Within r2SCAN, an O atom (bonded to 3 In; 2.81 Å from the defect) at an O vacancy (charge 0; the missing O was bonded to 2 In and 1 Ga; nearest metals In at 1.6 Å, Ga at 1.7 Å, In at 2.2 Å, In at 3.1 Å and Zn at 3.5 Å) in amorphous In-Ga-Zn oxide (In:Ga:Zn = 3:1:1) (remark: not checked against measurements; a learned potential made the glass; with the core hole its sign may differ) is found to have an initial-state O 1s core-level shift (CLS) from the mean O binding energy in the defect-free film of 0.45 eV and an initial-state contribution to the O 1s binding energy shift, referenced to the same atom with no defect present of 0.23 eV.

An O atom (bonded to 3 In and 1 Zn; 4.00 Å from the defect) at interstitial H (charge +1; as a hydroxyl; nearest metals In at 2.5 Å, In at 2.6 Å, Ga at 2.6 Å, Zn at 2.7 Å and In at 2.7 Å) in amorphous InGaZnO_x (In/Ga/Zn molar ratio 2/1/3) was studied in r2SCAN (remark: such values missed their lab check; a learned potential made the glass), where its ¹⁷O C_Q equals 2.32 MHz and its η_Q equals 0.74.

Within r2SCAN-D4/SMD//B3LYP-D4, the aqueous cleavage of the Si-O bond of SiF-O at a corner of the prism Si6O9, on the edge between its two triangles, whose other corners bear H (a cluster model of SiO2) by HF2⁻ (extra explicit waters: 3, etchant: 1 M, mechanism: associative) (remark: this method missed its lab check; the change with temperature is unreliable) is found to have a log10 of the Eyring rate constant per bond (s⁻¹) at 80 °C and 1 M etchant of 6.1.

A C atom (bonded to 3 H and N; one of 6 alike) of intact adsorbed ZrCp(NMe2)3 on bare (110)-oriented tungsten surface (surface concentration Γ = 0.88 nm⁻²) was studied in r2SCAN ΔSCF on r2SCAN+rVV10 geometries (remark: its lab check passed, but had no case like this; partly dissociated, with a bond stretched by over 18%), where its E_B(C 1s) (E_F = 0, calibrated to one experimental line) equals 285.57 eV.

Within r2SCAN ΔSCF on r2SCAN+rVV10 geometries, a surface O atom (bonded to Si, and to W of the adsorbate; 0.3 Å below the adsorbate-free surface's top heavy atom) beside the adsorbed product of the step O-WCl4* + BEt3 → O-WEtCl3* + BEt2Cl (earlier: WCl5 binds at O-H and loses Cl as HCl) on α-cristobalite SiO2(101) surface with 4.9 single silanol groups per nm² (surface concentration Γ = 0.61 nm⁻²) (remark: its lab check passed, but had no case like this; the product may have lower forms) is found to have an O 1s binding energy (referenced to the vacuum level of the adsorbate-free surface, calibrated to one measured line) of 538.03 eV, an O 1s CLS relative to the substrate component of 0.06 eV, an O 1s CLS in the initial-state approximation, relative to the substrate peak of 1.18 eV and an O 1s final-state shift vs. the substrate line of -1.12 eV.

The reaction B-C + CH3OH → B-OCH3 + H-C of one molecule with one B-C bond in SiBCN (amorphous, 8 at% H, model formula Si28B24N54C8H10) (one representative reaction site, r(B–C) = 1.6 Å, first shell of attacked B: 2 N + 1 C, of leaving C: 2 B + 2 Si, at 92°, 118° and 121° from the C–B bond) was studied in r2SCAN+rVV10 (remark: this method missed its lab check on reaction energies; the glass is a bond-switching model; this glass's gap and easiest reactions may be those of defects), where its Δ_rE relative to the infinitely separated molecule and glass, negative if exoergic equals 1.33 eV.

Within PBEsol on HSE06 geometries, a nearest-neighbor N_O–La_Zr pair in monoclinic O2Zr (#14) (charge +3, spin 1/2, on the O site with 3 Zr at a mean 2.09 Å, about C1 symmetry, nucleus: Zr with 7 O at 2.04 to 2.44 Å, 3.41 Å from the atom with the most spin) (remark: the isotropic part lacks core polarization) is found to have a b(⁹¹Zr) (axial hf coupling, A∥ = a + 2b) of -1.93 MHz.

An O atom (bonded to 1 In and 3 Zn; 3.19 Å from the defect) at interstitial H (charge -1; as H on metal; nearest metals Zn at 1.6 Å, In at 2.0 Å, In at 3.3 Å, In at 3.3 Å and Zn at 3.4 Å) in amorphous InGaZnO_x (In/Ga/Zn molar ratio 5/1/6) was studied in r2SCAN (remark: not checked against measurements; a learned potential made the glass; usually not the lowest form at this charge; without the cell's charged background, about 0.2 eV higher per unit of positive charge; with the core hole its sign may differ), where its initial-state O 1s core-level shift (CLS) from the mean O binding energy in the defect-free film equals -0.23 eV and its initial-state contribution to the O 1s binding energy shift, referenced to the same atom with no defect present equals 0.04 eV.

Sn–O bond cleavage in the tin silicate cluster model SnF3–OSi(OH)3 by aqueous H2O2 with the reagent's O–O bond left intact (3 extra explicit H2O, [etchant] = 1 M, incoming ligand coordinates to the metal first) was studied in ωB97M-V/C-PCM//B3LYP-D4 (remark: this method missed its lab check; includes the metal's uptake of water; the metal may hold too few waters; forms with a further bridge, which can be much lower, were left out), where its free energy of the pre-reaction complex with respect to the isolated reactants at 25 °C equals -111.7 kJ mol⁻¹, its Gibbs free energy of the first transition state (Sn-O bond formation) relative to the separated reactants at 25 °C equals -80.0 kJ mol⁻¹, its Gibbs free energy at 25 °C of intermediate Int1 (after the metal binds a new ligand other than water, before bond cleavage) referenced to the infinitely separated reactants equals -110.1 kJ mol⁻¹, its ΔG‡ of TS2 (2 H transfers) measured from the separated reactants at 25 °C equals -90.6 kJ mol⁻¹, its G(INT2) − G(separated reactants) at 25 °C (bond intact, new non-aqua ligand on the metal) equals -101.9 kJ mol⁻¹ and its ΔG(TS3, Sn–O cleavage) vs. separated reactants at 25 °C equals -54.6 kJ mol⁻¹.

CH3 adsorbed on Ir(111) precovered with 1.9 hfac per nm² (1.61 nm² cell, hfac: hexafluoroacetylacetonate) was studied in rev-vdW-DF2, where its smallest bond length between C of the adsorbate and Ir of the surface equals 2.12 Å and its C–H bond distance in the adsorbate equals 1.10 Å.

the gas-phase dissociative electron attachment e⁻ + PMe2(tBu) → PMe(tBu)⁻ + CH3 was studied in r2SCAN-D4//ωB97X-D3(BJ) (remark: not checked against measurements), where its 0 K thermochemical limit for the reaction equals 2.13 eV.

the reaction of HCl with HfF3–OHf(OH)3 (model compound for HfO2) that cleaves the Hf–O linkage in aqueous solution (pathway with the new ligand coordinating to the metal first, 3 additional explicit waters, preformed etchant complex at 1 mol/L) was studied in r2SCAN-D4/SMD//B3LYP-D4 (remark: this method missed its lab check; the change with temperature is unreliable; the metal has fewer neighbors than in many solids, so may react far more easily than its film; the metal may hold too few waters; ωB97M-V's barriers on metals are below measured ones; forms with a further bridge, which can be much lower, were left out), where its log10(k_Eyring/s⁻¹) per bond at 80 °C with 1 mol/L pre-associated etchant equals 3.9.